## InGaZnO4 in the amorphous state, Ga atom (bonded to 5 O; 3.95 Å from the defect) at interstitial H (charge -1; as H on metal; nearest metals Zn at 1.6 Å, Ga at 1.7 Å, Zn at 3.0 Å, Zn at 3.2 Å and Ga at 3.3 Å)
HSE06 on r2SCAN geometries results
remark: such values missed their lab check; a learned potential made the glass; usually not the lowest form at this charge
⁷¹Ga quadrupolar coupling constant C_Q: 14.8 MHz

## Ga2O3 in the amorphous state, Ga atom (bonded to 4 O at 1.83 to 1.87 Å) (the 2nd highest in coupling of 3 such), pristine, quenched model 4
HSE06 on r2SCAN geometries results
remark: such values missed their lab check; a learned potential made the glass
⁷¹Ga quadrupolar coupling constant C_Q: 13.8 MHz

## amorphous In-Ga-Zn-O (In:Ga:Zn = 1:3:2), Ga atom (bonded to 5 O; 3.97 Å from the defect) at interstitial H (charge -1; as H on metal; nearest metals In at 1.7 Å, Zn at 1.9 Å, Ga at 2.3 Å, Ga at 2.9 Å and In at 3.3 Å)
HSE06 on r2SCAN geometries results
remark: such values missed their lab check; a learned potential made the glass; usually not the lowest form at this charge
⁷¹Ga quadrupolar coupling constant C_Q: -8.1 MHz

## amorphous gallium-zinc oxide (2:1 Ga:Zn), Ga atom (bonded to 4 O; 3.60 Å from the defect) at interstitial H (charge -1; as a hydroxyl; nearest metals Ga at 2.5 Å, Ga at 2.5 Å, Zn at 2.6 Å, Zn at 2.7 Å and Ga at 3.1 Å)
r2SCAN meta-GGA results
remark: such values missed their lab check; a learned potential made the glass; metals trap two of the electrons, and in HSE06 such forms are almost never as stable as charge +1; includes a lasting rearrangement of the glass; the sign means little, as η is near 1
⁷¹Ga quadrupolar coupling constant C_Q: -6.2 MHz
η (EFG): 0.91

## amorphous In-Ga oxide (In:Ga = 1:2), Ga atom (bonded to 4 O; 3.15 Å from the defect) at interstitial H (charge +1; as a hydroxyl; nearest metals Ga at 2.4 Å, Ga at 2.5 Å, In at 2.6 Å, In at 2.9 Å and In at 3.1 Å)
HSE06 on r2SCAN geometries results
remark: such values missed their lab check; a learned potential made the glass
⁷¹Ga quadrupolar coupling constant C_Q: 21.5 MHz

## amorphous In-Ga-Zn-O (In:Ga:Zn = 1:1:2), Ga atom (bonded to 4 O at 1.80 to 1.92 Å) (the lower in coupling of 2 such), pristine, quenched model 2
HSE06 on r2SCAN geometries results
remark: such values missed their lab check; a learned potential made the glass
⁷¹Ga quadrupolar coupling constant C_Q: 23.9 MHz

## amorphous In-Ga-Zn oxide (In:Ga:Zn = 3:2:1), Ga atom (bonded to 4 O; 2.75 Å from the defect) at interstitial H (charge -1; as H on metal; nearest metals In at 1.9 Å, In at 2.0 Å, Ga at 2.8 Å, Ga at 3.0 Å and In at 3.5 Å)
r2SCAN meta-GGA results
remark: such values missed their lab check; a learned potential made the glass; the structure isn't a minimum in HSE06; usually not the lowest form at this charge
⁷¹Ga quadrupolar coupling constant C_Q: 21.5 MHz
η (EFG): 0.82

## amorphous In-Ga-Zn-O (In:Ga:Zn = 2:1:1), Ga atom (neighbours O at 1.78, 1.84 and 1.89 Å; H at 1.71 Å; nearest metal Zn at 2.98 Å; 1.71 Å from the defect) at an O vacancy holding one H (charge -1; as H on metal; the missing O was bonded to 1 In and 2 Ga; nearest metals Ga at 1.9 Å, In at 2.0 Å, Ga at 2.7 Å, Zn at 3.1 Å and Zn at 3.3 Å)
HSE06 on r2SCAN geometries results
remark: such values missed their lab check; a learned potential made the glass; it may ionize in a larger cell; metals trap two of the electrons, and in HSE06 such forms are almost never as stable as charge +1
⁷¹Ga quadrupolar coupling constant C_Q: -24.6 MHz
η (EFG): 0.55

## amorphous In-Ga oxide (In:Ga = 1:5), Ga atom (bonded to 5 O; to 6 O without the defect; 2.17 Å from the defect) at an O vacancy (charge +2; the missing O was bonded to 3 Ga; nearest metals Ga at 1.7 Å, Ga at 2.1 Å, Ga at 2.2 Å, Ga at 2.4 Å and Ga at 3.2 Å)
LAK on r2SCAN geometries results
remark: such values missed their lab check; a learned potential made the glass
⁷¹Ga quadrupolar coupling constant C_Q: 21.9 MHz

## amorphous In-Ga-Zn-O (In:Ga:Zn = 4:2:3), Ga atom (bonded to 5 O; 3.98 Å from the defect) at an O vacancy holding two H (charge +2; as one H on metal and a hydroxyl; the missing O was bonded to 3 In; nearest metals In at 2.0 Å, In at 2.2 Å, In at 2.2 Å, Ga at 3.0 Å and Zn at 3.1 Å)
LAK on r2SCAN geometries results
remark: such values missed their lab check; a learned potential made the glass
⁷¹Ga quadrupolar coupling constant C_Q: 15.5 MHz

## amorphous In-Ga-Zn oxide (In:Ga:Zn = 1:2:1), Ga atom (bonded to 5 O; 3.20 Å from the defect) at interstitial H (charge -1; as H on metal; nearest metals Zn at 1.6 Å, Ga at 1.8 Å, In at 3.1 Å, Ga at 3.2 Å and Ga at 3.2 Å)
r2SCAN meta-GGA results
remark: such values missed their lab check; a learned potential made the glass; usually not the lowest form at this charge
⁷¹Ga quadrupolar coupling constant C_Q: 13.2 MHz
η (EFG): 0.58

## amorphous In-Ga-Zn oxide (In:Ga:Zn = 3:1:2), Ga atom (bonded to 4 O at 1.84 to 1.88 Å), defect-free, quenched sample 3
r2SCAN meta-GGA results
remark: such values missed their lab check; a learned potential made the glass
⁷¹Ga quadrupolar coupling constant C_Q: 14.3 MHz
η (EFG): 0.81

## amorphous In-Ga-Zn-O (In:Ga:Zn = 5:1:6), Ga atom (bonded to 5 O; 3.80 Å from the defect) at interstitial H (charge -1; as H on metal; nearest metals In at 2.1 Å, In at 2.2 Å, In at 2.2 Å, In at 2.9 Å and Zn at 2.9 Å)
HSE06 on r2SCAN geometries results
remark: such values missed their lab check; a learned potential made the glass; usually not the lowest form at this charge; the sign means little, as η is near 1
⁷¹Ga quadrupolar coupling constant C_Q: 13.6 MHz

## amorphous In-Ga-Zn oxide (In:Ga:Zn = 2:3:1), Ga atom (bonded to 4 O; 2.52 Å from the defect) at an O vacancy (charge +2; the missing O was bonded to 1 In and 2 Ga; nearest metals In at 2.1 Å, Ga at 2.3 Å, Ga at 2.5 Å, Ga at 2.6 Å and Ga at 3.5 Å)
r2SCAN meta-GGA results
remark: such values missed their lab check; a learned potential made the glass
⁷¹Ga quadrupolar coupling constant C_Q: 26.1 MHz
η (EFG): 0.65

## amorphous indium-gallium oxide (1:1 In:Ga), Ga atom (neighbours O at 1.80, 1.83 and 1.86 Å; H at 1.70 Å; nearest metal Ga at 3.18 Å; 1.7 Å from the defect) at an O vacancy holding two H (charge +2; as one H on metal and a hydroxyl; the missing O was bonded to 1 In and 2 Ga; nearest metals Ga at 1.8 Å, Ga at 1.9 Å, In at 2.4 Å, Ga at 3.4 Å and In at 3.8 Å)
r2SCAN meta-GGA results
remark: such values missed their lab check; a learned potential made the glass; the sign means little, as η is near 1
⁷¹Ga quadrupolar coupling constant C_Q: 24.4 MHz
η (EFG): 0.89

## amorphous In-Ga-Zn-O (In:Ga:Zn = 1:1:4), Ga atom (neighbours O at 1.86, 1.86 and 1.87 Å; H at 1.53 Å; nearest metal Zn at 2.88 Å; 1.53 Å from the defect) at interstitial H (charge -1; as H on metal; nearest metals Ga at 1.5 Å, Ga at 2.3 Å, Zn at 2.5 Å, Zn at 3.0 Å and Ga at 3.1 Å)
LAK on r2SCAN geometries results
remark: such values missed their lab check; a learned potential made the glass; usually not the lowest form at this charge
⁷¹Ga quadrupolar coupling constant C_Q: -24.0 MHz
η (EFG): 0.21

## amorphous In-Ga oxide (In:Ga = 3:1), Ga atom (bonded to 4 O at 1.83 to 1.88 Å) (the higher in coupling of 2 such), defect-free, quenched sample 2
HSE06 on r2SCAN geometries results
remark: such values missed their lab check; a learned potential made the glass
⁷¹Ga quadrupolar coupling constant C_Q: 18.3 MHz

## amorphous gallium-zinc oxide (5:1 Ga:Zn), Ga atom (bonded to 4 O; 3.04 Å from the defect) at an O vacancy (charge +2; the missing O was bonded to 2 Ga and 2 Zn; nearest metals Ga at 2.2 Å, Ga at 2.4 Å, Zn at 2.5 Å, Zn at 2.7 Å and Ga at 3.0 Å)
LAK on r2SCAN geometries results
remark: such values missed their lab check; a learned potential made the glass; includes a lasting rearrangement of the glass; the sign means little, as η is near 1
⁷¹Ga quadrupolar coupling constant C_Q: 14.8 MHz

## amorphous indium-gallium oxide (2:1 In:Ga), Ga atom (bonded to 4 O; 2.50 Å from the defect) at interstitial H (charge -1; as H on metal; nearest metals In at 1.9 Å, In at 1.9 Å, Ga at 2.5 Å, Ga at 2.6 Å and In at 3.2 Å)
r2SCAN meta-GGA results
remark: such values missed their lab check; a learned potential made the glass; usually not the lowest form at this charge; includes a lasting rearrangement of the glass
⁷¹Ga quadrupolar coupling constant C_Q: 31.0 MHz
η (EFG): 0.15

## amorphous gallium-zinc oxide (1:1 Ga:Zn), Ga atom (bonded to 4 O at 1.81 to 1.92 Å), pristine, quenched model 1
HSE06 on r2SCAN geometries results
remark: such values missed their lab check; a learned potential made the glass
⁷¹Ga quadrupolar coupling constant C_Q: -20.7 MHz